Computed values

At the GGA-PBEsol level, Au6PdMg (space group I4/mmm) shows a density of states within about 0.2 eV of the Fermi energy of 0.309 states/eV per atom, a GH of 31.85 GPa, an isotropic Young's modulus in the Voigt–Reuss–Hill (VRH) scheme of 89.53 GPa, a second-order elastic constant C11 of 189.8 GPa, a second-order elastic constant C12 of 149.4 GPa and a second-order elastic constant C13 of 140.6 GPa.
According to rVV10, ZrPt2S3Se3 (space group P3m1) has a volume per atom of 22 Å³ per atom.